According to DFT (PBEsol), In_Sn in rhombohedral Sr₄SnO₆ (space group No. 167) (1 out of 4) has a substitutional energy of 2.49 eV. At the AM05 level, neutral V_In in tetragonal Cu₂InO₄ (space group No. 88) (28-atom simulation cell) shows a mean density of states in a window of roughly ±0.4 eV centred on EF of 0.289 states/eV per atom, a net μ_spin per cell of 0.002 Bohr magnetons and a max. atomic spin moment ms of 0.000 Bohr magnetons. According to PET-MAD-S 1.6 (machine-learned potential), tetragonal Zr₃TiN₄H₄ (space group No. 107) has a maximum phonon frequency at Γ (simulation cell) of 1117 cm^-1. According to DFT (r2SCAN), a (001) slab of AgNiO₂ (silver nickelate) (approximately 7 Å thick, indexed in the unit cell of the ordered structure) has a calculated energy band gap of 0.15 eV. According to DFT (PBEsol), tetragonal Rb₂NaLiTe₂ (space group No. 115) has a second-order elastic constant C44 of 8.36 GPa, a polycrystalline Poisson's ratio ν (Hill average) of 0.280, a longitudinal wave speed cL in a polycrystal of 2.909 km/s, a transverse sound velocity vt of the polycrystalline aggregate of 1.609 km/s and a ΘD (elastic) of 164.5 K. According to mBEEF, neutral Y_Ir in tetragonal Y₂IrRh (space group No. 123) (32-atom simulation cell) has a mean density of states in a window of roughly ±0.4 eV centred on EF of 0.457 states/eV per atom. According to DFT (PBEsol), AlB2-type vanadium diboride(101̄1) surface (space group No. 191) (3.9 Å thin film) has a mean density of states in a window of roughly ±0.2 eV centred on EF of 0.344 states/eV per atom. At the BEEF-vdW level, hexagonal Mg₄Pd₂GaAl(112̄0) surface (space group No. 187) (4.4 Å thin film) (remark: doubtful: it includes the strain energy of another functional's geometry) shows a specific surface energy of 1.01 J m⁻². At the DFT (r2SCAN) level, Cl_P in hexagonal Nb₄InC₂P (space group No. 187) (1 out of 4) shows a substitutional energy of 1.34 eV. According to DFT (r2SCAN), tetragonal Sc₃ZrGa₁₂ (space group No. 123) has a mean density of states in a window of roughly ±0.4 eV centred on EF of 0.343 states/eV per atom. According to MS1, cubic TiAl₁₂(001) surface (space group No. 204) (7.6 Å thin film) (remark: doubtful: it includes the strain energy of another functional's geometry) has a specific surface energy of 0.99 J m⁻². According to DFT (PBEsol), Cr_Mo in rhombohedral WMoS₂Te₂ (space group No. 160) (1 out of 4) (remark: doubtful) has a net μ_spin per cell of 0.222 Bohr magnetons and a max. atomic spin moment ms of 0.944 Bohr magnetons. At the DFT (PBEsol) level, Li_Au in orthorhombic Ba₅Au₂Ga (space group No. 69) (1 out of 8) shows a substitutional energy of 1.63 eV. At the DFT (r2SCAN) level, a neutral Ba interstitial in NaBaHgBi (space group F-43m) (32-atom cell, from the pure elements) shows a defect formation enthalpy ΔHf of 1.20 eV. At the SevenNet-0 (machine-learned potential) level, Nb_La in double perovskite MgLa₂GeO₆ (1 out of 8) shows a substitutional energy of 5.49 eV. At the r2SCAN+SOC level, neutral V_Nb in rhombohedral Nb₃C₂ (space group No. 167) (40-atom simulation cell) shows a mean density of states in a window of roughly ±0.4 eV centred on EF of 0.398 states/eV per atom. According to DFT (PBEsol), trigonal HfWSi₂C₄(112̄0) surface (space group No. 156) (8.0 Å thin film) has an ionization potential of 4.09 eV. According to r2SCAN+SOC, a neutral Pt-on-Mg antisite in Mg2Pt6B (space group P4/mmm) (36-atom cell, from the pure elements) has a defect formation enthalpy ΔHf of 3.04 eV. At the PET-OMat-S (machine-learned potential) level, orthorhombic W₃CrB₄ (space group No. 44) shows an average volume per atom of 10.0 Å3/atom. According to hybrid DFT (HSE06), neutral Ga_In in tetragonal InGaAs₂ (space group No. 115) (32-atom supercell, elemental reference states) (remark: doubtful: it includes the strain energy of another functional's geometry) has a defect formation enthalpy ΔHf of -0.22 eV. At the DFT (PBEsol) level, Mo_Al in B1 aluminum nitride (1 out of 27) shows a net μ_spin per cell of 3 Bohr magnetons and a max. atomic spin moment ms of 1.628 Bohr magnetons. According to DFT (PBEsol), a (110) slab of NiFe (t_film ≈ 9 Å, surface ∥ parent {100}_cubic, outermost Fe → Cu) has an average nearest-neighbour interatomic distance of 2.432 Å, a separation of the outermost nuclei along the surface normal of 6.992 Å and a first-neighbor distance from a substitutional site to the film's host atoms of 2.478 Å. At the SevenNet-l3i5 (machine-learned potential) level, a neutral Ru interstitial in hcp Ru (space group P63/mmc) (36-atom cell, from the pure elements) shows a defect formation enthalpy ΔHf of 7.46 eV. At the DFT-LDA level, Mg4PdAl (space group I422) shows a mean density of states in a window of roughly ±0.2 eV centred on EF of 0.322 states/eV per atom. According to SevenNet-l3i5 (machine-learned potential), triclinic Zn₂Lu₂AlGaSe₂Te₆ (space group No. 1) has a transverse sound velocity vt of the polycrystalline aggregate of 1.492 km/s and a ΘD (elastic) of 154.6 K. According to DFT (PBEsol), a neutral Pd vacancy (4-fold site) in YPd3Al2 (space group P63/mmc) (36-atom cell) has a mean density of states in a window of roughly ±0.4 eV centred on EF of 0.468 states/eV per atom. At the DFT (PBEsol) level, tetragonal YIr₂GaSi (space group No. 129) shows an average volume per atom of 16.9 Å3/atom. At the vdW-DF2 level, neutral V_F (site 5 of 6) in triclinic CaTl₂HgF₆ (space group No. 1) (30-atom simulation cell) (remark: doubtful: the moment doesn't fit the electron count, so bands are partly filled on this k-mesh) shows a net μ_spin per cell of 0.530 Bohr magnetons and a max. atomic spin moment ms of 0.191 Bohr magnetons. At the DFT (r2SCAN) level, Bi substituting for Se (site 1 of 2) in MgGaAlSe2Te2 (space group P1) (1 in 10) shows a calculated maximum gap around the Fermi energy of 0.789 eV and a calculated HOMO-LUMO energy gap ΔEHL of 0.789 eV. According to PET-OMAD-S (machine-learned potential), monoclinic Sc₂BiSbS₄ (space group No. 5) (remark: doubtful: the cell and its end members may not have kept one structure) has a ScBiS₂–ScSbS₂ mixing energy (C2/c endmembers as reference) of -1.854 meV/atom. According to MACE-MPA-0 (machine-learned potential), the (100) surface of TiMn2Ga3 (space group Cmmm) (7.6 Å film) has a specific surface energy of 1.45 J m⁻². At the DFT-LDA level, orthorhombic AlInGe₂O₇ (space group No. 74) (remark: doubtful: it includes the strain energy of another functional's geometry) shows an E_f of -2.24 eV/atom.